formula & space group & system & theory & remark & result \\
\hline
dissociation of adsorbed BHF into adsorbed BH and F on Mo(321) & - & - & harmonic transition-state theory on r2SCAN+rVV10//rev-vdW-DF2 & the same calculation in rev-vdW-DF2 missed its lab check on barriers & log10 of the forward rate constant in s⁻¹ (200 °C) 9.4; log10 of the forward rate constant in s⁻¹ (300 °C) 10.0; log10 of the forward rate constant in s⁻¹ (400 °C) 10.5; log10 of the backward rate constant in s⁻¹ (300 °C, per site at unit coverages) 1.7 \\
zinc-blende GeSi & F-43m & Sr on Si's site & DFT (r2SCAN) & - & unpaired electrons (charge +1) 1; unpaired electrons (charge 0) 0.0; unpaired electrons (charge -1) 1; unpaired electrons (charge -2) 0.0; local moment on the Sr atom (charge +1, in its PAW sphere) 0.09 μB; local moment on the Sr atom (charge -1, in its PAW sphere) 0.05 μB \\
gaseous ZnCl2(AsH3) & - & name: (arsine)dichlorozinc & binary-encounter-Bethe (BEB) theory on Hartree-Fock orbitals with an ωB97M-V threshold & not checked against measurements & electron-impact ionization rate coefficient (Maxwellian electrons, kT = 2 eV) 2.8e-16 m³/s; electron-impact ionization rate coefficient (Maxwellian electrons, kT = 3 eV) 2.6e-15 m³/s; electron-impact ionization rate coefficient (Maxwellian electrons, kT = 5 eV) 1.8e-14 m³/s; electron-impact ionization rate coefficient (Maxwellian electrons, kT = 10 eV) 9.7e-14 m³/s \\
Ge (Fd-3m) doped with 0.463 at.% substitutional Al (2.0×10²⁰ cm⁻³) & - & periodically doped with neutral impurities, r2SCAN cell parameters from before doping & DFT (r2SCAN) & - & mean linear lattice strain if the cell were freed 0.013 %; linear lattice strain per dopant density 0.63 Å³ \\
bixbyite In$_{2}$O$_{3}$ & Ia-3 & palladium on the indium site, minimum-energy configuration at every charge state & hybrid DFT (HSE06) & not checked against measurements & transition level above valence band (+1/0) 2.28 eV; pressure coefficient of the transition level's height above the valence band (+1/0) 19 meV/GPa; pressure coefficient of the transition level's depth below the conduction band (+1/0) 18 meV/GPa \\
β-Si3N4(0001) with 6.0 OH and 6.0 NH per nm² & - & reaction O-H* + RuCp2 → O-Ru(C5H5)* + CpH (RuCp2 = bis(cyclopentadienyl)ruthenium), 1.50 nm² cell, gas at 10 Pa & transition-state theory on ωB97M-V//r2SCAN+rVV10 & r2SCAN+rVV10 missed its lab check on sticking probabilities; the slab has a lower form & Arrhenius activation energy of the reaction from the adsorbed state (250 °C) 2.13 eV; log10 of the rate constant of the reaction from the adsorbed state in s⁻¹ (250 °C) -7.9; log10 of the reverse rate constant in s⁻¹ (250 °C) 7.0; log10 of the reaction probability per collision (250 °C) -19.4 \\
HfO$_{2}$:(Al,Nb) in the polar Pca2₁ phase, on 6.25% and 6.25% of cation sites respectively & - & (001) film, ε$_{xx}$ = ε$_{yy}$ = -2%, single SQS cell (Hf$_{28}$Al$_{2}$Nb$_{2}$O$_{64}$) & DFT (r2SCAN) & not checked against measurements & theoretical band gap (counting any defect levels) 3.58 eV \\
wurtzite GaN with 41.7% Lu on the cation sublattice & - & relaxed lattice parameters and positions (zero stress), one Ga$_{28}$Lu$_{20}$N$_{48}$ SQS, no configurational averaging & hybrid DFT (HSE06) & not checked against measurements & lattice constant a 3.421 Å; lattice constant c 5.306 Å \\